DFT results

With PBEsol, we obtain for the (-9 16 -7)/(-1 1 0) asymmetric tilt boundary of fcc iridium with a 25.9° rotation around the common [111] axis (remark: not checked against measurements) a grain boundary energy per unit area of 2.14 J m-2.